Compound; Space group; Method; Remark; Energy of mixing from Al4NP2As and In4NP2As in the Pm structure [meV/atom]
Al3InNP2As; Pm; DFT-HSE06; doubtful: it includes the strain energy of another functional's geometry; 31.27
monoclinic Al2In2NP2As; Pm, no. 6; BLYP; doubtful: it includes the strain energy of another functional's geometry; -44.26